Calculated properties

4H-silicon carbide, point defect In_Si, 4H polytype, charge 0, spin 1/2, on the hexagonal site of Si, about C1 symmetry, nucleus: Si with 4 C at 1.85 to 1.89 Å, 1.85 Å from the atom with the most spin / DD-PBE0 on HSE06 geometries (remark: the isotropic part lacks core polarization) / isotropic hyperfine interaction with the ²⁹Si nucleus: 16.3 MHz / axial component b of the ²⁹Si hyperfine tensor (A∥ = a + 2b): 0.22 MHz